Relaxed structures from a DFT study of Ti on W's site in free-standing monolayer WS2 (2H) under 2% biaxial tension

They can include metastable forms and reference structures, such as a clean host or a free molecule. Learned potentials proposed many of the starting structures, and made any amorphous part.

A slab (S72TiW35, net moment 2 μB), relaxed in HSE06:
108
Lattice="19.3326 0 0 -9.6663 16.7425 0 0 0 19" pbc="T T F"
S 0 1.894 7.988
S 3.211 1.858 7.979
S 6.447 1.86 7.962
S 9.667 1.86 7.962
S 12.886 1.86 7.962
S 16.122 1.857 7.979
S -1.616 4.692 7.953
S 1.616 4.691 7.953
S 4.835 4.651 7.964
S 8.055 4.651 7.964
S 11.277 4.651 7.964
S 14.497 4.651 7.964
S 6.446 7.441 7.962
S 9.666 7.439 7.962
S 12.887 7.441 7.963
S -3.225 7.452 7.962
S 0 7.457 7.962
S 3.225 7.452 7.961
S -4.829 10.227 7.96
S -1.61 10.234 7.961
S 1.61 10.234 7.961
S 4.829 10.228 7.96
S 8.053 10.228 7.964
S 11.28 10.227 7.964
S -6.433 13.007 7.965
S -3.212 13.014 7.961
S 0 13.018 7.96
S 3.212 13.014 7.961
S 6.434 13.007 7.964
S 9.666 13.015 7.961
S -8.014 15.797 7.974
S -4.799 15.794 7.957
S -1.603 15.809 7.962
S 1.604 15.809 7.962
S 4.799 15.794 7.957
S 8.016 15.798 7.975
W 6.458 0 9.5
W 9.666 -0.001 9.5
W 12.875 0 9.5
W 4.834 2.787 9.5
W 8.057 2.789 9.5
W 11.276 2.789 9.5
W 14.499 2.787 9.5
W -1.614 2.86 9.5
W 1.615 2.86 9.5
W -3.227 5.595 9.5
W 0 5.6 9.5
W 3.227 5.596 9.5
W 6.445 5.583 9.5
W 9.666 5.58 9.5
W 12.888 5.583 9.5
W -4.834 8.373 9.5
W -1.613 8.38 9.5
W 1.613 8.38 9.5
W 4.835 8.373 9.5
W 8.057 8.368 9.5
W 11.276 8.368 9.5
W -6.435 11.15 9.5
W -3.219 11.158 9.5
W 0 11.162 9.5
W 3.219 11.158 9.5
W 6.435 11.151 9.5
W 9.666 11.16 9.5
W -4.817 13.941 9.5
W -1.605 13.947 9.5
W 1.605 13.947 9.5
W 4.818 13.941 9.5
W 8.051 13.931 9.5
W 11.282 13.932 9.5
W -6.397 16.703 9.5
W 6.396 16.703 9.5
Ti 9.667 16.71 9.499
S 0 1.894 11.011
S 3.211 1.858 11.021
S 6.447 1.86 11.038
S 9.666 1.86 11.038
S 12.886 1.86 11.038
S 16.122 1.857 11.02
S -1.616 4.692 11.047
S 1.616 4.691 11.047
S 4.835 4.651 11.036
S 8.055 4.651 11.037
S 11.277 4.651 11.037
S 14.497 4.651 11.036
S 6.446 7.441 11.038
S 9.666 7.439 11.038
S 12.887 7.441 11.038
S -3.225 7.452 11.039
S 0 7.457 11.038
S 3.225 7.452 11.039
S -4.829 10.228 11.041
S -1.61 10.234 11.04
S 1.61 10.234 11.04
S 4.829 10.228 11.04
S 8.053 10.228 11.036
S 11.279 10.228 11.036
S -6.434 13.007 11.035
S -3.212 13.014 11.04
S 0 13.018 11.04
S 3.213 13.014 11.04
S 6.434 13.007 11.035
S 9.666 13.015 11.039
S -8.015 15.797 11.025
S -4.799 15.795 11.043
S -1.604 15.809 11.038
S 1.604 15.809 11.038
S 4.799 15.794 11.043
S 8.016 15.798 11.024

A slab (S72TiW35), relaxed in HSE06:
108
Lattice="19.3326 0 0 -9.6663 16.7425 0 0 0 19" pbc="T T F"
S -0.001 1.912 7.997
S 3.217 1.858 7.973
S 6.447 1.86 7.964
S 9.666 1.861 7.963
S 12.886 1.86 7.964
S 16.118 1.856 7.975
S -1.616 4.694 7.963
S 1.618 4.69 7.964
S 4.835 4.653 7.965
S 8.056 4.651 7.963
S 11.277 4.65 7.963
S 14.498 4.652 7.964
S 6.446 7.44 7.963
S 9.666 7.439 7.963
S 12.887 7.44 7.963
S -3.224 7.453 7.96
S 0.001 7.462 7.96
S 3.225 7.453 7.96
S -4.825 10.224 7.96
S -1.608 10.234 7.96
S 1.608 10.233 7.96
S 4.825 10.224 7.96
S 8.054 10.228 7.965
S 11.279 10.228 7.965
S -6.417 12.998 7.966
S -3.206 13.012 7.959
S 0 13.018 7.96
S 3.206 13.011 7.959
S 6.417 12.997 7.965
S 9.666 13.024 7.97
S -8.009 15.786 7.993
S -4.796 15.798 7.965
S -1.601 15.808 7.96
S 1.6 15.808 7.96
S 4.794 15.795 7.963
S 8.009 15.787 7.995
W 9.666 -0.001 9.5
W -1.611 2.845 9.5
W 1.615 2.838 9.5
W 4.83 2.788 9.5
W 8.057 2.791 9.5
W 11.276 2.79 9.5
W 14.504 2.788 9.5
W -3.23 5.6 9.5
W 0.001 5.611 9.5
W 3.23 5.6 9.5
W 6.446 5.581 9.5
W 9.666 5.58 9.5
W 12.887 5.581 9.5
W -4.833 8.372 9.5
W -1.611 8.381 9.5
W 1.612 8.38 9.5
W 4.833 8.372 9.5
W 8.056 8.369 9.5
W 11.277 8.369 9.5
W -6.432 11.145 9.5
W 6.432 11.144 9.5
W -3.215 11.157 9.5
W 0 11.162 9.5
W 3.215 11.156 9.5
W 9.667 11.164 9.5
W -8.024 13.926 9.5
W -4.808 13.937 9.5
W -1.604 13.947 9.5
W 1.603 13.947 9.5
W 4.808 13.936 9.5
W 8.023 13.925 9.5
Ti -9.661 16.733 9.501
W -6.402 16.721 9.5
W -3.202 16.74 9.5
W 3.202 16.74 9.5
W 6.397 16.715 9.5
S -0.001 1.912 11.004
S 3.217 1.858 11.028
S 6.447 1.86 11.036
S 9.666 1.861 11.038
S 12.886 1.86 11.036
S 16.118 1.856 11.025
S -1.616 4.694 11.037
S 1.618 4.691 11.037
S 4.835 4.653 11.036
S 8.056 4.651 11.038
S 11.277 4.65 11.037
S 14.498 4.652 11.036
S 6.446 7.44 11.038
S 9.666 7.439 11.038
S 12.887 7.44 11.038
S -3.224 7.453 11.04
S 0.001 7.462 11.04
S 3.225 7.453 11.04
S -4.825 10.224 11.04
S -1.608 10.234 11.04
S 1.608 10.233 11.04
S 4.825 10.224 11.04
S 8.054 10.228 11.036
S 11.279 10.228 11.036
S -6.416 12.997 11.035
S -3.206 13.012 11.041
S 0 13.018 11.04
S 3.205 13.011 11.04
S 6.416 12.997 11.035
S 9.666 13.024 11.031
S -8.009 15.786 11.008
S -4.796 15.797 11.036
S -1.6 15.808 11.04
S 1.6 15.808 11.04
S 4.793 15.795 11.037
S 8.009 15.787 11.006

A slab (S72TiW35, charge +2), relaxed in HSE06:
108
Lattice="19.3326 0 0 -9.6663 16.7425 0 0 0 19" pbc="T T F"
S -1.621 4.71 7.948
S -0.002 1.902 8.005
S 3.207 1.864 7.979
S 6.454 1.864 7.961
S 9.669 1.858 7.958
S 12.882 1.863 7.96
S 16.133 1.859 7.982
S 14.494 4.648 7.964
S 1.622 4.704 7.955
S 4.841 4.651 7.965
S 8.055 4.652 7.963
S 11.28 4.652 7.962
S 6.451 7.444 7.96
S 9.668 7.435 7.959
S 12.883 7.442 7.958
S -3.225 7.456 7.96
S 0.001 7.458 7.961
S 3.225 7.457 7.96
S -4.824 10.221 7.957
S -1.611 10.235 7.957
S 1.611 10.236 7.958
S 4.826 10.221 7.956
S 8.05 10.225 7.963
S 11.283 10.226 7.963
S -6.428 12.999 7.969
S -3.203 13.012 7.958
S 0.001 13.014 7.956
S 3.204 13.011 7.958
S 6.428 12.998 7.968
S 9.667 13.009 7.965
S -8.003 15.795 7.983
S -4.79 15.79 7.962
S -1.602 15.809 7.962
S 1.604 15.809 7.961
S 4.786 15.785 7.954
S 8.002 15.796 7.99
W 6.463 0.01 9.5
W 9.666 -0.001 9.5
W 12.875 0.006 9.5
W 4.825 2.781 9.5
W 8.065 2.787 9.5
W 11.273 2.79 9.5
W 14.507 2.78 9.5
W -1.609 2.89 9.5
W 1.618 2.876 9.5
W -3.233 5.597 9.5
W -0.002 5.6 9.5
W 3.237 5.599 9.5
W 6.447 5.591 9.5
W 9.666 5.578 9.5
W 12.89 5.587 9.5
W -1.61 8.384 9.5
W 1.614 8.386 9.5
W 4.834 8.371 9.5
W 8.062 8.366 9.5
W 11.275 8.369 9.5
W 14.495 8.37 9.5
W -6.427 11.14 9.5
W 6.429 11.142 9.5
W -3.217 11.16 9.5
W -0.001 11.159 9.5
W 3.221 11.156 9.5
W 9.664 11.156 9.5
W -8.044 13.939 9.5
W -4.812 13.934 9.5
W -1.598 13.942 9.5
W 1.601 13.945 9.5
W 4.81 13.934 9.5
W 8.045 13.931 9.5
W -6.388 16.701 9.5
W 6.375 16.69 9.5
Ti 9.677 16.701 9.501
S -0.002 1.903 10.996
S 3.207 1.863 11.021
S 6.454 1.864 11.039
S 9.669 1.858 11.042
S 12.882 1.863 11.04
S 16.133 1.86 11.017
S 14.494 4.648 11.036
S 1.622 4.705 11.046
S 4.841 4.651 11.035
S 8.055 4.652 11.037
S 11.28 4.652 11.038
S 6.451 7.444 11.04
S 9.668 7.435 11.041
S 12.883 7.442 11.042
S -3.225 7.456 11.039
S 0.001 7.458 11.039
S 3.225 7.457 11.04
S -4.824 10.221 11.043
S -1.611 10.235 11.042
S 1.611 10.236 11.041
S 4.826 10.221 11.044
S 8.05 10.225 11.037
S 11.283 10.226 11.037
S -6.428 12.999 11.031
S -3.203 13.012 11.042
S 0.001 13.014 11.043
S 3.204 13.011 11.042
S 6.427 12.998 11.032
S 9.667 13.009 11.036
S -8.003 15.795 11.017
S -4.79 15.79 11.039
S -1.602 15.809 11.038
S 1.604 15.809 11.038
S 4.785 15.785 11.045
S 8.002 15.796 11.011
S -1.621 4.71 11.052

A slab (S72TiW35, charge -1, net moment 1 μB), relaxed in r2SCAN+rVV10:
108
Lattice="19.4003 0 0 -9.7001 16.8011 0 0 0 19" pbc="T T F"
S 0.001 1.907 7.975
S 3.229 1.864 7.965
S 6.468 1.865 7.96
S 9.701 1.866 7.959
S 12.934 1.865 7.96
S 16.173 1.863 7.965
S -1.619 4.694 7.958
S 1.621 4.694 7.958
S 4.85 4.668 7.96
S 8.084 4.667 7.959
S 11.318 4.667 7.959
S 14.552 4.668 7.96
S -3.233 7.476 7.957
S 0.001 7.481 7.956
S 3.234 7.476 7.956
S 6.467 7.467 7.959
S 9.701 7.467 7.959
S 12.935 7.467 7.959
S -4.842 10.263 7.957
S -1.613 10.269 7.957
S 1.615 10.269 7.956
S 4.843 10.263 7.956
S 8.083 10.267 7.96
S 11.319 10.267 7.96
S -6.444 13.051 7.958
S -3.22 13.06 7.956
S 0.001 13.064 7.957
S 3.222 13.06 7.956
S 6.446 13.051 7.958
S 9.701 13.073 7.965
S -8.048 15.848 7.975
S 8.05 15.848 7.975
S -4.824 15.857 7.958
S -1.608 15.863 7.957
S 1.61 15.863 7.957
S 4.825 15.857 7.958
Ti 0.001 0 9.499
W -1.618 2.834 9.499
W 1.62 2.834 9.499
W 4.847 2.798 9.5
W 8.085 2.799 9.5
W 11.318 2.799 9.5
W 14.555 2.798 9.5
W -3.235 5.615 9.5
W 0.001 5.622 9.5
W 3.237 5.615 9.5
W 6.467 5.601 9.5
W 9.701 5.6 9.5
W 12.935 5.601 9.5
W -4.847 8.402 9.5
W -1.615 8.408 9.5
W 1.617 8.408 9.5
W 4.849 8.402 9.5
W 8.084 8.401 9.5
W 11.318 8.4 9.5
W -6.454 11.191 9.5
W -3.226 11.197 9.5
W 0.001 11.201 9.5
W 3.228 11.197 9.5
W 6.456 11.191 9.5
W 9.701 11.205 9.5
W -8.055 13.982 9.499
W -4.831 13.99 9.5
W -1.61 13.997 9.5
W 1.611 13.997 9.5
W 4.832 13.99 9.5
W 8.056 13.982 9.499
W -6.436 16.786 9.499
W -3.218 16.796 9.5
W 0.001 16.798 9.5
W 3.22 16.796 9.5
W 6.437 16.786 9.499
S 0.001 1.906 11.023
S 3.229 1.864 11.034
S 6.468 1.865 11.04
S 9.701 1.866 11.041
S 12.934 1.865 11.04
S 16.174 1.863 11.034
S -1.619 4.694 11.041
S 1.621 4.694 11.041
S 4.85 4.668 11.039
S 8.084 4.667 11.041
S 11.318 4.667 11.041
S 14.552 4.668 11.04
S -3.233 7.476 11.044
S 0.001 7.481 11.044
S 3.234 7.475 11.043
S 6.467 7.467 11.041
S 9.701 7.467 11.041
S 12.935 7.467 11.041
S -4.842 10.263 11.044
S -1.613 10.269 11.044
S 1.615 10.269 11.044
S 4.844 10.263 11.043
S 8.083 10.268 11.04
S 11.319 10.268 11.04
S -6.444 13.051 11.041
S -3.221 13.061 11.044
S 0.001 13.064 11.044
S 3.222 13.06 11.044
S 6.446 13.051 11.041
S 9.701 13.074 11.034
S -8.048 15.848 11.023
S 8.05 15.848 11.023
S -4.825 15.857 11.041
S -1.609 15.864 11.044
S 1.61 15.863 11.044
S 4.826 15.857 11.042

A slab (S72TiW35, charge -1, net moment 1 μB), relaxed in HSE06:
108
Lattice="19.3326 0 0 -9.6663 16.7425 0 0 0 19" pbc="T T F"
S 0 1.9 7.982
S 3.218 1.857 7.97
S 6.445 1.859 7.965
S 9.667 1.86 7.964
S 12.888 1.859 7.965
S 16.117 1.857 7.971
S -1.615 4.678 7.963
S 1.615 4.677 7.963
S 4.833 4.652 7.965
S 8.055 4.65 7.964
S 11.278 4.65 7.964
S 14.5 4.652 7.965
S -3.222 7.449 7.961
S 3.222 7.449 7.961
S 6.444 7.441 7.964
S 9.666 7.441 7.964
S 12.888 7.441 7.964
S 0 7.454 7.961
S -4.826 10.227 7.961
S -1.608 10.233 7.961
S 1.609 10.233 7.961
S 4.826 10.227 7.961
S 8.054 10.231 7.965
S 11.279 10.231 7.965
S -6.423 13.006 7.963
S -3.211 13.015 7.961
S 0 13.019 7.961
S 3.211 13.015 7.961
S 6.423 13.006 7.963
S 9.667 13.028 7.97
S -8.022 15.793 7.982
S -4.809 15.802 7.963
S -1.604 15.808 7.961
S 1.604 15.808 7.961
S 4.808 15.802 7.963
S 8.021 15.793 7.983
Ti 0.002 -0.001 9.501
W -1.614 2.825 9.5
W 1.615 2.823 9.5
W 4.831 2.789 9.5
W 8.056 2.79 9.5
W 11.277 2.79 9.5
W 14.503 2.788 9.5
W -3.225 5.595 9.5
W 0 5.602 9.5
W 3.225 5.595 9.5
W 6.444 5.581 9.5
W 9.666 5.581 9.5
W 12.889 5.581 9.5
W -4.831 8.372 9.5
W -1.611 8.378 9.5
W 1.611 8.378 9.5
W 4.831 8.372 9.5
W 8.055 8.371 9.5
W 11.278 8.371 9.5
W -6.433 11.152 9.5
W -3.216 11.158 9.5
W 0 11.162 9.5
W 3.216 11.158 9.5
W 6.433 11.152 9.5
W 9.666 11.165 9.5
W -8.029 13.932 9.5
W -4.815 13.942 9.5
W -1.605 13.948 9.5
W 1.605 13.948 9.5
W 4.815 13.941 9.5
W 8.029 13.932 9.5
W -6.413 16.73 9.5
W -3.208 16.738 9.5
W 0 16.74 9.5
W 3.208 16.738 9.5
W 6.413 16.727 9.5
S 0 1.9 11.018
S 3.218 1.858 11.03
S 6.445 1.859 11.035
S 9.667 1.86 11.036
S 12.888 1.859 11.035
S 16.116 1.857 11.03
S -1.614 4.678 11.037
S 1.615 4.677 11.037
S 4.833 4.652 11.035
S 8.055 4.65 11.036
S 11.278 4.65 11.036
S 14.5 4.652 11.035
S -3.222 7.449 11.039
S 3.222 7.449 11.039
S 6.444 7.441 11.036
S 9.666 7.441 11.036
S 12.889 7.441 11.036
S 0 7.454 11.039
S -4.826 10.227 11.039
S -1.608 10.233 11.039
S 1.608 10.233 11.039
S 4.826 10.227 11.039
S 8.054 10.231 11.035
S 11.279 10.231 11.035
S -6.423 13.006 11.038
S -3.211 13.015 11.039
S 0 13.019 11.039
S 3.211 13.015 11.039
S 6.423 13.006 11.037
S 9.667 13.027 11.031
S -8.021 15.793 11.019
S -4.809 15.802 11.037
S -1.604 15.808 11.039
S 1.604 15.808 11.039
S 4.808 15.802 11.038
S 8.021 15.793 11.018

A slab (S72TiW35, charge -2), relaxed in r2SCAN+rVV10:
108
Lattice="19.4003 0 0 -9.7001 16.8011 0 0 0 19" pbc="T T F"
S 0 1.886 7.962
S 3.23 1.864 7.963
S 6.466 1.863 7.961
S 9.701 1.864 7.96
S 12.935 1.863 7.961
S 16.171 1.864 7.963
S -1.617 4.679 7.957
S 1.617 4.679 7.957
S 4.847 4.667 7.961
S 8.082 4.666 7.96
S 11.318 4.666 7.96
S 14.554 4.668 7.961
S -3.231 7.472 7.958
S 0 7.474 7.958
S 3.231 7.472 7.958
S 6.465 7.468 7.96
S 9.7 7.468 7.96
S 12.936 7.468 7.96
S -4.844 10.266 7.958
S -1.614 10.268 7.957
S 1.615 10.268 7.957
S 4.845 10.266 7.957
S 8.081 10.27 7.961
S 11.319 10.27 7.962
S -6.456 13.06 7.957
S -3.227 13.063 7.958
S 0 13.064 7.957
S 3.228 13.064 7.957
S 6.456 13.061 7.956
S 9.701 13.071 7.963
S -8.066 15.857 7.962
S -4.839 15.861 7.956
S -1.613 15.863 7.957
S 1.613 15.863 7.957
S 4.84 15.861 7.956
S 8.067 15.857 7.962
Ti 0 -0.001 9.499
W -1.622 2.82 9.5
W 1.623 2.819 9.5
W 4.847 2.798 9.5
W 8.083 2.798 9.5
W 11.318 2.798 9.5
W 14.554 2.798 9.5
W -3.23 5.611 9.5
W 0 5.611 9.501
W 3.23 5.61 9.501
W 6.465 5.6 9.5
W 9.7 5.6 9.5
W 12.936 5.601 9.5
W -4.846 8.403 9.5
W -1.615 8.406 9.5
W 1.616 8.405 9.5
W 4.846 8.403 9.5
W 8.082 8.402 9.5
W 11.318 8.402 9.5
W -6.456 11.198 9.5
W -3.228 11.199 9.5
W 0 11.2 9.5
W 3.229 11.199 9.5
W 6.456 11.199 9.5
W 9.7 11.204 9.5
W -8.069 13.986 9.5
W -4.84 13.995 9.5
W -1.612 13.997 9.5
W 1.613 13.997 9.499
W 4.841 13.995 9.499
W 8.07 13.985 9.5
W -6.446 16.795 9.5
W -3.226 16.793 9.5
W 0 16.796 9.499
W 3.227 16.792 9.499
W 6.447 16.796 9.5
S 0.001 1.885 11.037
S 3.23 1.864 11.037
S 6.466 1.863 11.039
S 9.701 1.864 11.039
S 12.935 1.863 11.038
S 16.171 1.864 11.037
S -1.616 4.679 11.043
S 1.617 4.679 11.044
S 4.847 4.667 11.039
S 8.083 4.666 11.04
S 11.318 4.666 11.04
S 14.554 4.668 11.039
S -3.231 7.472 11.043
S 0 7.474 11.043
S 3.231 7.472 11.043
S 6.465 7.468 11.04
S 9.7 7.468 11.04
S 12.936 7.468 11.04
S -4.844 10.266 11.043
S -1.614 10.269 11.043
S 1.615 10.268 11.043
S 4.845 10.266 11.042
S 8.081 10.27 11.039
S 11.319 10.27 11.039
S -6.456 13.061 11.044
S -3.227 13.064 11.042
S 0.001 13.065 11.042
S 3.228 13.064 11.041
S 6.457 13.061 11.043
S 9.7 13.071 11.038
S -8.067 15.858 11.037
S -4.839 15.862 11.043
S -1.613 15.863 11.042
S 1.613 15.863 11.042
S 4.839 15.861 11.043
S 8.068 15.857 11.037

A slab (S72TiW35, charge -2), relaxed in HSE06:
108
Lattice="19.3326 0 0 -9.6663 16.7425 0 0 0 19" pbc="T T F"
S 0 1.875 7.968
S 3.22 1.859 7.967
S 6.444 1.857 7.966
S 9.667 1.858 7.965
S 12.889 1.857 7.966
S 16.112 1.859 7.968
S -1.611 4.661 7.962
S 1.611 4.661 7.961
S 4.83 4.652 7.965
S 8.055 4.65 7.965
S 11.279 4.65 7.965
S 14.502 4.652 7.966
S -3.22 7.446 7.962
S 0 7.447 7.963
S 3.22 7.446 7.962
S 6.442 7.442 7.965
S 9.666 7.442 7.965
S 12.89 7.442 7.965
S -4.828 10.231 7.962
S -1.609 10.233 7.962
S 1.609 10.232 7.962
S 4.828 10.231 7.963
S 8.053 10.233 7.966
S 11.28 10.233 7.966
S -6.435 13.016 7.962
S -3.217 13.019 7.963
S 0 13.019 7.962
S 3.217 13.019 7.963
S 6.435 13.016 7.962
S 9.666 13.024 7.968
S -8.042 15.805 7.969
S -4.823 15.807 7.962
S -1.607 15.808 7.963
S 1.608 15.808 7.963
S 4.824 15.807 7.962
S 8.042 15.804 7.969
Ti 0 0 9.5
W -1.619 2.808 9.5
W 1.619 2.808 9.5
W 4.832 2.789 9.5
W 8.056 2.789 9.5
W 11.278 2.789 9.5
W 14.501 2.79 9.5
W -3.219 5.591 9.5
W 0 5.59 9.5
W 3.219 5.59 9.5
W 6.443 5.581 9.5
W 9.666 5.581 9.5
W 12.89 5.582 9.5
W -4.829 8.373 9.5
W -1.61 8.376 9.5
W 1.61 8.376 9.5
W 4.83 8.373 9.5
W 8.054 8.372 9.5
W 11.279 8.372 9.5
W -6.434 11.159 9.5
W -3.217 11.16 9.5
W 0 11.161 9.5
W 3.217 11.16 9.5
W 6.434 11.159 9.5
W 9.666 11.163 9.5
W -8.044 13.936 9.5
W -4.825 13.947 9.5
W -1.607 13.948 9.5
W 1.607 13.949 9.5
W 4.825 13.947 9.5
W 8.044 13.936 9.501
W -6.424 16.74 9.5
W -3.215 16.735 9.5
W 0 16.738 9.5
W 3.215 16.735 9.5
W 6.425 16.74 9.5
S 0 1.875 11.032
S 3.221 1.859 11.032
S 6.444 1.857 11.034
S 9.667 1.858 11.035
S 12.889 1.857 11.035
S 16.113 1.859 11.033
S -1.611 4.661 11.038
S 1.611 4.661 11.038
S 4.83 4.652 11.034
S 8.054 4.65 11.035
S 11.278 4.65 11.035
S 14.502 4.652 11.034
S -3.22 7.446 11.037
S 0 7.447 11.037
S 3.22 7.446 11.037
S 6.442 7.442 11.035
S 9.666 7.442 11.035
S 12.89 7.442 11.035
S -4.828 10.231 11.037
S -1.609 10.232 11.037
S 1.609 10.232 11.038
S 4.828 10.23 11.038
S 8.053 10.233 11.034
S 11.28 10.233 11.034
S -6.435 13.016 11.039
S -3.217 13.019 11.037
S 0 13.019 11.038
S 3.217 13.019 11.037
S 6.435 13.016 11.039
S 9.666 13.024 11.033
S -8.042 15.805 11.032
S -4.824 15.807 11.038
S -1.608 15.808 11.037
S 1.608 15.808 11.038
S 4.824 15.807 11.039
S 8.042 15.805 11.032

A slab (S72TiW35, charge +2), relaxed in rev-vdW-DF2:
108
Lattice="19.4202 0 0 -9.7101 16.8184 0 0 0 19" pbc="T T F"
S 6.482 1.872 7.946
S 9.711 1.866 7.942
S 12.94 1.871 7.945
S -1.628 4.719 7.937
S 1.628 4.715 7.942
S 4.86 4.671 7.949
S 8.09 4.674 7.946
S 11.331 4.674 7.946
S 14.561 4.669 7.948
S -3.237 7.488 7.944
S 0 7.488 7.944
S 3.237 7.489 7.943
S 6.478 7.477 7.944
S 9.711 7.469 7.944
S 12.942 7.476 7.943
S -4.846 10.268 7.942
S -1.619 10.281 7.942
S 1.618 10.282 7.943
S 4.846 10.268 7.94
S 8.085 10.274 7.947
S 11.334 10.274 7.947
S -3.219 13.074 7.941
S 0 13.073 7.941
S 3.218 13.073 7.942
S -4.821 15.866 7.947
S -1.611 15.881 7.945
S 1.612 15.882 7.945
S 4.817 15.863 7.942
S -0.002 1.904 7.981
S 3.225 1.872 7.959
S 16.202 1.869 7.962
S -6.458 13.063 7.954
S 6.457 13.062 7.953
S 9.71 13.071 7.951
S -8.051 15.871 7.965
S 8.049 15.871 7.971
W 6.489 0.008 9.5
W 12.934 0.005 9.5
W 4.848 2.794 9.5
W 8.1 2.801 9.5
W 11.323 2.804 9.5
W 14.573 2.792 9.5
W -1.616 2.877 9.5
W 1.621 2.867 9.5
W -0.002 5.622 9.5
W 3.249 5.623 9.5
W 6.475 5.615 9.5
W 9.709 5.603 9.5
W 12.948 5.612 9.5
W 16.172 5.622 9.5
W -1.616 8.42 9.5
W 1.618 8.421 9.5
W 4.853 8.408 9.5
W 8.097 8.406 9.5
W 11.326 8.409 9.5
W 14.562 8.407 9.5
W -6.458 11.194 9.5
W -3.233 11.212 9.5
W -0.002 11.209 9.5
W 3.235 11.208 9.5
W 6.457 11.195 9.5
W 9.709 11.207 9.5
W -8.081 14.004 9.5
W -4.834 13.999 9.5
W -1.607 14.008 9.5
W 1.608 14.011 9.5
W 4.832 13.999 9.5
W 8.08 14.001 9.5
W -6.433 16.788 9.5
W -0.001 16.816 9.5
W 6.424 16.779 9.5
Ti 9.721 16.795 9.501
S -0.002 1.904 11.02
S 3.225 1.872 11.041
S 16.202 1.869 11.038
S -6.458 13.063 11.047
S 6.456 13.062 11.047
S 9.71 13.07 11.05
S -8.051 15.871 11.035
S 8.048 15.871 11.03
S 6.482 1.872 11.054
S 9.711 1.866 11.058
S 12.94 1.871 11.054
S -1.628 4.72 11.063
S 1.628 4.716 11.058
S 4.86 4.671 11.051
S 8.09 4.673 11.054
S 11.331 4.673 11.054
S 14.561 4.669 11.052
S -3.238 7.489 11.056
S 0 7.488 11.056
S 3.237 7.489 11.057
S 6.478 7.477 11.056
S 9.711 7.469 11.056
S 12.942 7.476 11.057
S -4.846 10.268 11.058
S -1.619 10.282 11.058
S 1.618 10.282 11.057
S 4.846 10.268 11.06
S 8.085 10.274 11.053
S 11.334 10.274 11.053
S -3.219 13.074 11.059
S 0 13.073 11.059
S 3.218 13.073 11.058
S -4.821 15.866 11.053
S -1.611 15.881 11.055
S 1.612 15.882 11.055
S 4.816 15.863 11.058

A slab (S72TiW35, charge +1, net moment 1 μB), relaxed in rev-vdW-DF2:
108
Lattice="19.4202 0 0 -9.7101 16.8184 0 0 0 19" pbc="T T F"
S 6.477 1.871 7.947
S 9.711 1.869 7.944
S 12.941 1.869 7.947
S -1.626 4.709 7.948
S 1.624 4.716 7.942
S 4.859 4.672 7.948
S 8.091 4.672 7.946
S 11.328 4.674 7.946
S 14.563 4.674 7.949
S -3.238 7.488 7.943
S 0.001 7.492 7.944
S 3.238 7.486 7.944
S 6.475 7.476 7.945
S 9.711 7.472 7.945
S 12.944 7.474 7.945
S -4.845 10.269 7.942
S -1.616 10.28 7.943
S 1.616 10.282 7.943
S 4.847 10.27 7.943
S 8.088 10.273 7.947
S 11.331 10.275 7.948
S -3.22 13.073 7.943
S 0.001 13.076 7.943
S 3.219 13.071 7.942
S -4.815 15.866 7.943
S -1.609 15.88 7.945
S 1.609 15.881 7.944
S 0.004 1.91 7.978
S 3.225 1.864 7.962
S 16.188 1.872 7.956
S -6.449 13.058 7.95
S 6.45 13.061 7.952
S 9.714 13.079 7.954
S -8.052 15.868 7.976
S 4.824 15.871 7.95
S 8.053 15.864 7.971
W 6.49 0.002 9.5
W 9.71 -0.001 9.5
W 12.928 0.001 9.5
W -1.624 2.849 9.5
W 4.848 2.798 9.5
W 8.096 2.802 9.5
W 11.326 2.804 9.5
W 14.568 2.799 9.5
W 1.615 2.866 9.5
W -3.246 5.627 9.5
W 0 5.63 9.5
W 3.246 5.622 9.5
W 6.474 5.61 9.5
W 9.71 5.605 9.5
W 12.945 5.609 9.5
W -4.854 8.409 9.5
W -1.619 8.418 9.5
W 1.618 8.42 9.5
W 4.855 8.409 9.5
W 8.093 8.407 9.5
W 11.328 8.406 9.5
W -6.459 11.195 9.5
W -3.231 11.208 9.5
W 0 11.212 9.5
W 3.23 11.209 9.5
W 6.462 11.195 9.5
W 9.709 11.214 9.5
W -8.065 13.992 9.5
W -4.833 14.002 9.5
W -1.609 14.01 9.5
W 1.611 14.011 9.5
W 4.83 14.001 9.5
W 8.066 14.001 9.5
W -6.423 16.784 9.5
W 6.443 16.797 9.5
Ti 9.705 16.811 9.5
S 0.004 1.91 11.022
S 3.225 1.864 11.038
S 16.188 1.872 11.043
S -6.449 13.058 11.05
S 6.45 13.061 11.048
S 9.714 13.079 11.046
S -8.052 15.868 11.024
S 4.824 15.871 11.05
S 8.053 15.864 11.029
S 6.477 1.871 11.052
S 9.711 1.868 11.055
S 12.941 1.869 11.053
S -1.627 4.709 11.052
S 1.624 4.717 11.057
S 4.859 4.673 11.052
S 8.091 4.672 11.054
S 11.328 4.674 11.054
S 14.563 4.674 11.051
S -3.238 7.489 11.057
S 0.001 7.492 11.056
S 3.238 7.486 11.056
S 6.475 7.476 11.055
S 9.711 7.472 11.054
S 12.944 7.474 11.055
S -4.845 10.269 11.057
S -1.617 10.28 11.056
S 1.616 10.282 11.057
S 4.847 10.27 11.057
S 8.088 10.273 11.053
S 11.331 10.275 11.051
S -3.22 13.073 11.057
S 0.001 13.076 11.057
S 3.219 13.071 11.058
S -4.815 15.866 11.056
S -1.609 15.88 11.055
S 1.609 15.881 11.056
